Simulation summary

compound & symmetry & case & functional & remark & surface energy γ [J/m^2] \\
\hline
zincospiroffite (Zn2Te3O8) & - & (001) surface, 11.5 Å film & PBEsol & - & 0.41 \\
PbSiGe2 & Cm, No. 8 & (010) surface, 6.3 Å film & PBE & - & 0.49 \\
YSc5N6 & C2/m, No. 12 & (100) surface, 14.6 Å film & PBE & - & 2.66 \\
ScAlSb2 & R3m, No. 160 & (11-20) surface, 4.5 Å film & PET-OMAD-S (machine-learned potential) & doubtful: the cells may differ in a second way, such as a distortion that only some of them made, so their differences needn't come from the stated change & 0.40 \\
KAuS & Cmcm & (100) surface, 6.3 Å film & PBEsol & - & 0.20 \\
Cd3Se2Te & P63mc, No. 186 & (10-10) surface, 3.8 Å film & PBE+D3(BJ) & doubtful: it includes the strain energy of another functional's geometry & 0.34 \\
In2Bi & P63/mmc, No. 194 & (11-20) surface, 11.0 Å film & PET-OMAD-S (machine-learned potential) & - & 0.37 \\
CdZnNF & P3m1, No. 156 & (11-20) surface, 8.5 Å film & PBE & doubtful: it includes the strain energy of another functional's geometry & 0.53 \\
Cd2ZnS2Se & Imm2, No. 44 & (100) surface, 6.1 Å film & PET-OMat-S+D3(BJ) (machine-learned potential) & - & 0.57 \\
InSb & - & (110) surface, 11.5 Å film & vdW-DF-C09 & - & 0.54 \\
K2SnTe3 & Cmce, No. 64 & (001) surface, 13.3 Å film & PBE & - & 0.15 \\
GeSi2N4 & P21/m, No. 11 & (010) surface, 7.4 Å film & PET-MAD-S 1.6 (machine-learned potential) & - & 2.74 \\